First-principles data

adsorbed Si$_{3}$H$_{8}$ → adsorbed SiH$_{3}$SiH$_{2}$SiH$_{2}$ + adsorbed H on Co/Si-terminated CoSi(100) bearing 3.2 Me-amd ligands per nm², 1.56 nm² cell, Me-amd: N,N'-dimethylacetamidinate
functional: optB88-vdW//rev-vdW-DF2
remark: the same calculation in rev-vdW-DF2 missed its lab check on clean surfaces' barriers; the layer has a lower arrangement that the search missed; the clean surface's cell may differ in width; the clean surface's value is doubtful
difference in gas-referenced transition-state energy between the covered and clean surfaces (covered − clean): 2.61 eV

cleavage of SiHCl$_{3}$* into SiHCl$_{2}$* + Cl* on a tetragonal MoSi$_{2}$(112) slab terminated by Si and pre-covered by 8.1 CO per nm², A = 1.24 nm²
functional: RPBE//rev-vdW-DF2
remark: the layer has a lower arrangement that the search missed; the barrier may be too high, as the path starts above the reactants' lowest state; the surface itself rearranges; counts from the reactant's rearranged layer; the top may be too high, as its layer is in a higher form than the reactant's; may include a further rebuilding of the surface; a lower path, on which other bonds change too, may exist; it binds differently on the clean surface
difference in gas-referenced transition-state energy between the covered and clean surfaces (covered − clean): 0.44 eV

Si$_{2}$H$_{6}$* + F* → SiH$_{3}$SiH$_{2}$* + HF* on Si-terminated TaSi$_{2}$(10-12) with a F precoverage of 15.7 per nm², A = 1.53 nm²
functional: RPBE//rev-vdW-DF2
remark: the layer has a lower arrangement that the search missed; the surface itself rearranges; the layer rearranges into a lower form than its reference; the search may have missed a lower arrangement of the layer; may include a further rebuilding of the surface; it binds differently on the clean surface
difference in gas-referenced transition-state energy between the covered and clean surfaces (covered − clean): 1.19 eV

reaction Ti(N(CH3)2)3(Cp)* → Ti(cyclo[CCHCHCHCH])(N(CH3)2)3* + H* on Si-terminated C54-TiSi2(111) precovered with 8.8 Si per nm², A = 1.82 nm²
functional: optB88-vdW//rev-vdW-DF2
remark: the same calculation in rev-vdW-DF2 missed its lab check on clean surfaces' barriers; the search may have missed a lower arrangement of the layer; the barrier may be too low, as DFT didn't follow the whole path; the clean surface was searched harder than the layer
difference in gas-referenced transition-state energy between the covered and clean surfaces (covered − clean): -0.21 eV

reaction Co(acac)3* → Co(CH3C(O)CHC(CH2)O)(acac)2* + H* on Si-terminated CoSi2(111) precovered with 6.1 H per nm², 1.49 nm² cell, acac: acetylacetonate
functional: rev-vdW-DF2
remark: this method missed its lab check on clean surfaces' barriers; it binds differently on the clean surface
difference in gas-referenced transition-state energy between the covered and clean surfaces (covered − clean): 0.27 eV

(CH$_{3}$)$_{3}$CNH$_{2}$* dissociation to CH$_{3}$C(CH$_{2}$)(CH$_{3}$)NH$_{2}$* and H* on the Rh(111) surface with 1.9 preadsorbed EtCp ligands per nm², A = 1.57 nm²
functional: r²SCAN+rVV10//rev-vdW-DF2
remark: the same calculation in rev-vdW-DF2 missed its lab check on clean surfaces' barriers; the slab's lower magnetic state isn't used; the clean surface's cell may differ in width
difference in gas-referenced transition-state energy between the covered and clean surfaces (covered − clean): 0.52 eV

SiHCl$_{3}$(ads) → SiHCl$_{2}$(ads) + Cl(ads) over EtCp-precovered (1.9 per nm²) Ni/Si-terminated NiSi(111), A = 1.54 nm²
functional: optB88-vdW//rev-vdW-DF2
remark: the same calculation in rev-vdW-DF2 missed its lab check on clean surfaces' barriers; the layer rearranges into a higher form than its reference, and a lower one may exist; the clean surface was searched harder than the layer; the clean surface's cell may differ in width
difference in gas-referenced transition-state energy between the covered and clean surfaces (covered − clean): 0.15 eV

step N$_{2}$H$_{4}$* + I* → NH$_{2}$NH* + HI* on Mo(321) with a preadsorbed I coverage of 5.4 nm⁻², A = 1.11 nm²
functional: rev-vdW-DF2
remark: this method missed its lab check on clean surfaces' barriers; the layer rearranges into a higher form than its reference, and a lower one may exist; it binds differently on the clean surface
difference in gas-referenced transition-state energy between the covered and clean surfaces (covered − clean): 1.51 eV

the reaction Ni(CH2CHCH2)(Cp)* → Ni(CH2CHCH)(Cp)* + H* on Si-terminated NiSi2(111) precovered with 2.6 N(CH3)2 per nm², 1.15 nm² cell
functional: optB88-vdW//rev-vdW-DF2
remark: the same calculation in rev-vdW-DF2 missed its lab check on clean surfaces' barriers; it binds differently on the clean surface
difference in gas-referenced transition-state energy between the covered and clean surfaces (covered − clean): 0.47 eV

the reaction WOF4* → WOF3* + F* on Si-terminated tetragonal WSi2(112) precovered with 7.2 H per nm², 1.24 nm² cell
functional: r²SCAN+rVV10//rev-vdW-DF2
remark: the same calculation in rev-vdW-DF2 missed its lab check on clean surfaces' barriers; the barrier may be too high, as the path starts above the reactants' lowest state; the layer rearranges into a higher form than its reference, and a lower one may exist; it binds differently on the clean surface; the clean surface's value is doubtful
difference in gas-referenced transition-state energy between the covered and clean surfaces (covered − clean): 1.03 eV

reaction Cu(hfac)2* + H* → Cu(hfac)* + Hhfac* on Al-terminated θ-CuAl2(001) precovered with 10.9 H per nm², 1.83 nm² cell, Hhfac: hexafluoroacetylacetone (enol), hfac: hexafluoroacetylacetonate
functional: rev-vdW-DF2
remark: this method missed its lab check on clean surfaces' barriers; the surface itself rearranges; the layer rearranges into a higher form than its reference, and a lower one may exist; only an estimate, as no saddle converged; the clean surface's cell may differ in width; it binds differently on the clean surface
difference in gas-referenced transition-state energy between the covered and clean surfaces (covered − clean): 1.27 eV

the reaction CH3CH(CH3)OH* → CH3CH(CH3)O* + H* on Ru(0001) precovered with 3.1 Me-amd per nm², 1.59 nm² cell, Me-amd: N,N'-dimethylacetamidinate
functional: r²SCAN+rVV10//rev-vdW-DF2
remark: the same calculation in rev-vdW-DF2 missed its lab check on clean surfaces' barriers; it binds differently on the clean surface; the clean surface's cell may differ in width
difference in gas-referenced transition-state energy between the covered and clean surfaces (covered − clean): 0.48 eV

Ir(CH$_{2}$CHCH$_{2}$)(CO)$_{3}$* → Ir(CH$_{2}$CHCH$_{2}$)(CO)$_{2}$* + CO* on CH$_{2}$CHCH$_{2}$-precovered Ir(111) (3.1 CH$_{2}$CHCH$_{2}$/nm²), A = 1.61 nm²
functional: rev-vdW-DF2
remark: this method missed its lab check on clean surfaces' barriers; the clean surface's value is doubtful; it binds differently on the clean surface
difference in gas-referenced transition-state energy between the covered and clean surfaces (covered − clean): 0.91 eV

surface reaction Ni(CH$_{2}$CHCH$_{2}$)$_{2}$(ads) → Ni(CH$_{2}$CHCH$_{2}$)(CH$_{2}$CHCH)(ads) + H(ads) on Al/Ni-terminated NiAl(110) initially covered with CH$_{3}$ at 6.4 per nm², A = 0.94 nm²
functional: r²SCAN+rVV10//rev-vdW-DF2
remark: the same calculation in rev-vdW-DF2 missed its lab check on clean surfaces' barriers; the barrier may be far too high, as the path may not begin at the reactant's lowest pose; it binds differently on the clean surface
difference in gas-referenced transition-state energy between the covered and clean surfaces (covered − clean): 1.05 eV